DFT results

| Crystal | Space group | Theory | Remark | Formation energy [eV/atom] |
|---|---|---|---|---|
| HfSnSe4 | P2/m | DFT-r2SCAN | doubtful: it includes the strain energy of another functional's geometry | -0.93 |
| InGaAlSb3 | Imm2 | DFT-PBEsol | - | -0.09 |